DFT results

compound	symmetry	system	theory	r_min(Ir–N), charge state q = -4 [Å]	magnitude of the Ir displacement from its lattice site for defect charge -4 [Å]
monoclinic Al7BN8	Cm	substitutional iridium on the boron site, ordered phase of the alloy	DD-RSH-CAM	2.18	0.78